Calculated properties

Crystal, Space group, Method, Remark, Net moment [μB per atom]
lanthanum tungsten oxide La2W2O7, "I41/a, #88", r²SCAN+U, -, 0.4
SbS2, C2/m, r²SCAN+rVV10, -, 0.0
niobium nickel phosphide Nb2Ni3P4, "Pnma, #62", r²SCAN+rVV10, -, 0.0
CaCeEuYBi2Au2O12, P1, r²SCAN, the magnetic order is undecided, 0.0
nickel titanium niobium nitride NiTi2NbN5, "Cm, #8", r²SCAN, the magnetic order is undecided, 0.2
cobalt palladium arsenide CoPd3As2, "P-62m, #189", r²SCAN, -, 0.0
zirconium tin oxide ZrSn2O4, "P21/c, #14", r²SCAN+rVV10, -, 0.0
cobalt iridium sulfide CoIr2S5, "C2/m, #12", r²SCAN+rVV10, -, 0.0
LiMoAsS, "P63mc, #186", r²SCAN+rVV10, -, 0.0
Cs3SI, "Cmcm, #63", r²SCAN, -, 0.0
Co2Al3, I4/mmm, r²SCAN, the magnetic order is undecided, 0.0
InSbSe3, "P21/m, #11", r²SCAN+rVV10, -, 0.0